Calculated properties

LDA gives LiF (space group Fm-3m) a calculated band-gap energy of 8.98 eV. As measured, LiF (Fm-3m) has a band gap of 13.7 eV (single crystal, optical absorption).